According to PBEsol, the (0 1 0) surface of KAuCdS2 (potassium gold cadmium sulfide) (P2/c) (21.4-Å-thick slab) has a conduction band minimum below the vacuum level of 2.93 eV. According to PBEsol, the (0 0 1) surface of MgZnS2 (magnesium zinc sulfide) (Pnma) (13.7-Å-thick slab) has a conduction band minimum below the vacuum level of 3.59 eV. According to HSEsol, the (11-20) surface of BaIrAlO6 (P312) (7.6 Å film) has a conduction band minimum below the vacuum level of 5.85 eV. According to HSE06, a neutral Sn monovacancy (site 1 of 4) in a sheet of MgSn4ZnO6 (magnesium tin zinc oxide) (supercell size: 36 atoms) (remark: doubtful) has a conduction band minimum below the vacuum level of 4.02 eV. According to HISS, an In2PSb(1 1 0) slab (I-42d) (4.4-Å-thick slab) has a conduction band minimum below the vacuum level of 3.39 eV. At the HSE06 level, Pb incorporated on the Ga sublattice in a sheet of InGaSSe (1/9 substitution) (remark: doubtful) shows a conduction band minimum below the vacuum level of 5.04 eV. According to vdW-DF-C09, an ultrathin sheet of Hf2ZrS2Se4 (C2/m) (2-layer stack) has a conduction band minimum below the vacuum level of 5.14 eV. At the LDA level, a sheet of CuV2F12 (P-1) (1 layer) shows a conduction band minimum below the vacuum level of 7.86 eV. According to r2SCAN, an ultrathin sheet of HfPt3Se8 (hafnium platinum selenide) (C2/m) (2-layer stack) has a conduction band minimum below the vacuum level of 4.81 eV. According to vdW-DF, a Ba2InO3Cl(1 0 0) slab (P4/nmm) (4.2-Å-thick slab) has a conduction band minimum below the vacuum level of 3.03 eV. According to LDA, an ultrathin sheet of MgV2Cl6 (magnesium vanadium chloride) (C2/m) (2-layer stack) (remark: not the ground state) has a conduction band minimum below the vacuum level of 3.65 eV. According to TASK, an ultrathin sheet of Mg2BrI3 (Pm) (2-layer stack) has a conduction band minimum below the vacuum level of 1.02 eV. According to mTASK, an ultrathin sheet of HfSSe (C2/m) (1-layer) has a conduction band minimum below the vacuum level of 4.54 eV. According to r2SCAN+D3(BJ), an YTaN2O(0 1 0) slab (Pmc21) (6.1-Å-thick slab) has a conduction band minimum below the vacuum level of 3.42 eV. According to LDA, the (1 0 0) surface of InAlS2 (indium aluminum sulfide) (I4/mcm) (3.9-Å-thick slab) has a conduction band minimum below the vacuum level of 5.04 eV. According to HISS, the (101) surface of SrB2C2 (I4/mcm) (8.9 Å film) has a conduction band minimum below the vacuum level of 2.76 eV. According to SOGGA, the (100) surface of In2AlAs3 (C2) (6.3 Å film) has a conduction band minimum below the vacuum level of 4.66 eV. At the HSE03 level, a SrYAgSSe2(1 1 0) slab (Cmcm) (11.8-Å-thick slab) shows a conduction band minimum below the vacuum level of 3.05 eV. According to r2SCAN, an ultrathin sheet of HfSHBr (remark: doubtful) has a conduction band minimum below the vacuum level of 4.14 eV. At the LDA level, an ultrathin sheet of W2SnS4Se2 (Cm) (1-layer) (remark: doubtful) shows a conduction band minimum below the vacuum level of 5.38 eV. According to HLE17, the (0 1 0) surface of Mg2CdS3 (magnesium cadmium sulfide) (Fdd2) (18.1-Å-thick slab) has a conduction band minimum below the vacuum level of 4.20 eV. At the r2SCAN level, a Li2RaGeSe4(1 0 0) slab (I-42m) (10.5-Å-thick slab) shows a conduction band minimum below the vacuum level of 3.87 eV. According to LDA, an ultrathin sheet of ZrSn2S6 (zirconium tin sulfide) (P-31m) (3-layer stack) has a conduction band minimum below the vacuum level of 6.22 eV. At the rVV10 level, a sheet of HfSn2S6 (P-31m) (1 layer) shows a conduction band minimum below the vacuum level of 6.06 eV.